compound; space group; system; method; remark; result
V₅Mo₂; #139; at p = 10 GPa; DFT-PBEsol; -; density of electronic states g(E) within roughly 0.2 eV on either side of the Fermi level 1.102 states/eV per atom
BaMgSeS; Pmm2; -; DFT-PBEsol; -; average volume per atom 26.4 Å^3/atom
GeZr₃O₈; #121; -; DFT-PBEsol; doubtful; c-axis κ_lat at 300 K 4.018 W m-1 K-1
ordered Ga₀.₂Al₀.₈Sb; #119; -; DFT-PBEsol; -; average electron effective mass 0.12 m0
CTe₂; #72; -; M06-SX; -; calculated bandgap 0.84 eV
TaWMo4; Cmmm; -3% biaxial strain in the (010) plane, other dimensions held; PET-OMat-S (machine-learned potential); -; lowest optical phonon frequency at Γ (imaginary shown as negative) 148.7 1/cm
RuCu₇; #225; -; PET-OMat-S (machine-learned potential); without LO-TO splitting; maximum zone-center phonon frequency (no LO-TO splitting) 263 1/cm
Tl₂HSBr; #11; uniaxial strain ε = +2% along [100]; DFT-PBEsol; -; static dielectric constant κ 30.6
Hf₃Ni₆Zn₂Ga; #71; -; DFT-r2SCAN; -; average volume per atom 13.6 Å^3/atom
In2Al2NSb3; Pmm2; -; DFT-PBEsol; -; average volume per atom 25.5 Å^3/atom
Y₂LuInO; #123; at p = 15 GPa; DFT-PBEsol; -; average volume per atom 18.1 Å^3/atom
YSc₃P₄; #221; -; DFT-HSE06; doubtful: it includes the strain energy of another functional's geometry; ΔHf -1.69 eV per atom